DFT results

[transition-state theory on optB88-vdW//r2SCAN+rVV10] methyl-terminated amorphous SiO2 with residual OH (2.8 Si-CH3 and 1.4 OH per nm²), a model of SiOCH, dicarbonyl(cyclopentadienyl)(ethyl)ruthenium adsorbed on a full inhibitor layer of bis(dimethylamino)dimethylsilane (bound by SiMe2(NMe2)2 + H* → SiC4H12N* + C2H7N; 0.7 per nm²), 1.45 nm² surface unit cell (remark: not checked against measurements; one patch of a glass that a learned potential made; the slab may have a lower form; with estimated vibrations): kB T² d ln k_des/dT for molecular desorption at 250 °C = 0.77 eV, base-10 logarithm of the rate constant for desorption of the intact molecule in s⁻¹ at 150 °C = 8.8, base-10 logarithm of the rate constant for desorption of the intact molecule in s⁻¹ at 250 °C = 10.5, base-10 logarithm of the rate constant for desorption of the intact molecule in s⁻¹ at 350 °C = 11.7
[transition-state theory on rev-vdW-DF2//r2SCAN+rVV10] clean Ru(0001) surface, (1-ethyl-1,4-cyclohexadiene)(ethylbenzene)ruthenium adsorbed on a full inhibitor layer of (dimethylamino)trimethylsilane (bound by SiMe3(NMe2) → SiC5H14N* + ½ H2; 1.9 per nm²), less one molecule per cell,, 1.57 nm² surface unit cell (remark: not checked against measurements; with estimated vibrations): kB T² d ln k_des/dT for molecular desorption at 250 °C = 1.25 eV, base-10 logarithm of the rate constant for desorption of the intact molecule in s⁻¹ at 150 °C = 2.3, base-10 logarithm of the rate constant for desorption of the intact molecule in s⁻¹ at 250 °C = 5.1, base-10 logarithm of the rate constant for desorption of the intact molecule in s⁻¹ at 350 °C = 7.0
[transition-state theory on rev-vdW-DF2//r2SCAN+rVV10] non-crystalline TiO2 with 4.1 surface OH groups per square nanometer, HfCl4 adsorbed on a full inhibitor layer of butanethiol (bound by BuSH + OH* → C4H9S* + H2O; 2.7 per nm²), 1.46 nm² surface unit cell (remark: not checked against measurements; one patch of a glass that a learned potential made; with estimated vibrations): kB T² d ln k_des/dT for molecular desorption at 250 °C = 1.67 eV, base-10 logarithm of the rate constant for desorption of the intact molecule in s⁻¹ at 150 °C = -2.0, base-10 logarithm of the rate constant for desorption of the intact molecule in s⁻¹ at 250 °C = 1.8, base-10 logarithm of the rate constant for desorption of the intact molecule in s⁻¹ at 350 °C = 4.3
[transition-state theory on r2SCAN+rVV10] non-crystalline Al2O3 with 7.2 surface OH groups per square nanometer, MoCl5 adsorbed on a full inhibitor layer of 1-octanethiol (bound by OctSH + OH* → C8H17S* + H2O; 4.5 per nm²), less one molecule per cell,, 1.11 nm² surface unit cell (remark: not checked against measurements; one patch of a glass that a learned potential made; the slab has a lower form; with estimated vibrations): kB T² d ln k_des/dT for molecular desorption at 400 °C = 1.29 eV, base-10 logarithm of the Arrhenius A factor for non-dissociative desorption in s⁻¹ at 400 °C = 19.4, base-10 logarithm of the rate constant for desorption of the intact molecule in s⁻¹ at 250 °C = 7.0, base-10 logarithm of the rate constant for desorption of the intact molecule in s⁻¹ at 400 °C = 9.7, base-10 logarithm of the rate constant for desorption of the intact molecule in s⁻¹ at 550 °C = 11.5
[transition-state theory on optB88-vdW//r2SCAN+rVV10] bare W(110), AlCl3 adsorbed on a full inhibitor layer of aniline (bound by aniline → C6H6N* + ½ H2; 2.0 per nm²), 1.48 nm² cell (remark: not checked against measurements; with estimated vibrations): kB T² d ln k_des/dT for molecular desorption at 250 °C = 2.40 eV, base-10 logarithm of the rate constant for desorption of the intact molecule in s⁻¹ at 150 °C = -11.9, base-10 logarithm of the rate constant for desorption of the intact molecule in s⁻¹ at 250 °C = -6.4, base-10 logarithm of the rate constant for desorption of the intact molecule in s⁻¹ at 350 °C = -2.7
[transition-state theory on ωB97M-V//r2SCAN+rVV10] amorphous Ta2O5 with 4.7 OH per nm², tetrakis(dimethylamido)molybdenum adsorbed, 1.27 nm² cell (remark: not checked against measurements; one patch of a glass that a learned potential made; the slab has a lower form): kB T² d ln k_des/dT for molecular desorption at 250 °C = 1.51 eV, base-10 logarithm of the rate constant for desorption of the intact molecule in s⁻¹ at 150 °C = 6.6, base-10 logarithm of the rate constant for desorption of the intact molecule in s⁻¹ at 250 °C = 10.0, base-10 logarithm of the rate constant for desorption of the intact molecule in s⁻¹ at 350 °C = 12.3
[transition-state theory on optB88-vdW//r2SCAN+rVV10] bare TiN(100) slab, SiH2I2 adsorbed, 1.16 nm² surface unit cell (remark: not checked against measurements): kB T² d ln k_des/dT for molecular desorption at 250 °C = 2.30 eV, base-10 logarithm of the rate constant for desorption of the intact molecule in s⁻¹ at 150 °C = -10.9, base-10 logarithm of the rate constant for desorption of the intact molecule in s⁻¹ at 250 °C = -5.6, base-10 logarithm of the rate constant for desorption of the intact molecule in s⁻¹ at 350 °C = -2.1, base-10 logarithm of the rate constant for desorption of the intact molecule in s⁻¹ at 450 °C = 0.5
[transition-state theory on optB88-vdW//r2SCAN+rVV10] bare TiC(100), MoF6 adsorbed, 1.21 nm² cell (remark: not checked against measurements): kB T² d ln k_des/dT for molecular desorption at 250 °C = 2.54 eV, base-10 logarithm of the rate constant for desorption of the intact molecule in s⁻¹ at 150 °C = -12.0, base-10 logarithm of the rate constant for desorption of the intact molecule in s⁻¹ at 250 °C = -6.2, base-10 logarithm of the rate constant for desorption of the intact molecule in s⁻¹ at 350 °C = -2.2, base-10 logarithm of the rate constant for desorption of the intact molecule in s⁻¹ at 450 °C = 0.6